- adsorbed MeCpPtMe3 on an adsorbate-free Ta(110) surface, undissociated, 0.81 molecules/nm²: r2SCAN+rVV10 (remark: this method missed its lab check; partly dissociated, with a bond stretched by over 18%; at best metastable, as a reacted form is lower in r2SCAN+rVV10) adsorption energy (negative if bound) -2.96 eV
- Ge(111):H with one H on every top-layer Ge atom, plus 9.6 adsorbed H per nm², removal of one surface atom as GeH3(g), 1.25 nm² supercell: r2SCAN+rVV10 (remark: not checked against measurements; a rebuilt layer, which a real surface needn't reach; an upper bound) removal energy (at the easiest site found, with any ligands taken from the surface) 3.13 eV
- surface reaction (CH₃)₂NNH₂_ads → CH₃N(CH₂)NH₂_ads + H_ads on Ir(111) with 7.8 × 10¹⁴ cm⁻² of preadsorbed Cl, supercell area of 1.03 nm²: harmonic transition-state theory on RPBE//rev-vdW-DF2 (remark: the search may have missed a lower arrangement of the layer; may be too fast, as any rise to the separated fragments isn't counted; the reactant is unbound in this method, so this means little) log10 of the forward rate constant in s⁻¹ (200 °C) 4.2, log10 of the forward rate constant in s⁻¹ (300 °C) 5.7, log10 of the forward rate constant in s⁻¹ (400 °C) 6.8
- monoclinic HfO₂ in No. 14, pair made of a zirconium atom occupying a hafnium lattice site and a tin atom occupying a hafnium lattice site (Zr_Hf–Sn_Hf), charge -2, atom: O with 1 Zr at 1.98 Å, 1 Hf at 2.08 Å and 1 Sn at 2.17 Å, 2.0 Å from the defect: PBEsol ΔSCF on r2SCAN geometries (remark: such values missed their lab check) core-level O 1s binding-energy shift (relative to the same site in the perfect crystal) -0.80 eV, core-level O 1s binding-energy shift (relative to the mean over O's sites in the perfect crystal) -1.03 eV
- amorphous 2:1:2 indium-gallium-zinc oxide, Ga atom (bonded to 4 O; 3.16 Å from the defect) at two interstitial H from a split H2 (charge 0; as one H on metal and a hydroxyl; the metals nearest to either H are Zn at 1.6 Å, In at 2.7 Å, In at 2.8 Å, Zn at 2.8 Å and In at 3.1 Å): LAK on r2SCAN geometries (remark: such values missed their lab check; a learned potential made the glass; the sign means little, as η is near 1) quadrupole coupling C_Q of ⁷¹Ga 18.1 MHz
- ZrO₂:Nd (Pca2₁, 6.25% cation-site substitution, 1.56% of O sites vacant for charge balance), epitaxially strained to the (001) plane of the polar phase at 0% biaxial strain, in its own lowest-energy orientation, single Zr₃₀Nd₂O₆₃ SQS: DFT-LDA (remark: not checked against measurements) shortest edge of the pseudocubic cell 5.039 Å, middle edge of the pseudocubic cell 5.069 Å, longest edge of the pseudocubic cell 5.234 Å
- surface step Pt(CH₃)₂(CO)₂* + O* → Pt(CH₂)(CH₃)(CO)₂* + OH* on the (111) face of platinum: harmonic transition-state theory on rev-vdW-DF2 (remark: this method missed its lab check on barriers; a bond is so stretched that an adsorbate may be little more than its pieces; a ligand is bound by another atom than usual) log10 of the backward rate constant in s⁻¹ (300 °C, per site at unit coverages) -0.7
- rutile GeO₂ in No. 136, silver atom occupying a germanium lattice site (Ag_Ge), charge 0, spin 1/2, about D2h symmetry, nucleus: Ag with 6 O at 1.96 to 2.05 Å, part of the defect and with the most spin: r2SCAN on HSE06 geometries net spin on the atom (in its Voronoi cell) 0.408 electrons
- gas-phase oxidative addition Ru(CH3)Cp(CO) + H2O → RuH(CH3)Cp(OH)(CO): ωB97M-V//ωB97X-D3(BJ) (remark: this method missed its lab check on activation energies) activation enthalpy at 298 K (from separated reactants, singlet path) 45.1 kJ/mol
- the gas-phase reaction MoH2Cp2 + Si(OCH3)(OSiH3)3 → MoH(OSi(OSiH3)3)Cp2 + CH4, second reactant: a molecular model of a methoxy group; surface modeled: silica: r2SCAN-D4//ωB97X-D3(BJ) (remark: not checked against measurements) transition-state enthalpy at 298 K (relative to the separated reactants, singlet path, step 1 of 2) 242.2 kJ/mol
- α-quartz SiO2(10-10) with 7.6 vicinal silanols per nm², after adsorbing 0.8 HCl per nm², 1.31 nm² supercell: r2SCAN+rVV10 mean Bader charge (added H bonded to 1 Cl) 0.43 e, mean H-Cl bond length (added H bonded to 1 Cl) 1.335 Å
- V₂N in No. 162, vacancy-assisted indium migration, substitutional on the V site, paired with a V vacancy, chemical potentials limited by the elemental phases or spontaneous vacancy formation, competing compounds neglected: RPBE on r2SCAN geometries (remark: the same calculation in r2SCAN missed its lab check; diffusion in real samples may be far faster) activation energy of diffusion with equilibrium vacancies (V-rich) 4.65 eV, activation energy of diffusion with equilibrium vacancies (N-rich) 3.37 eV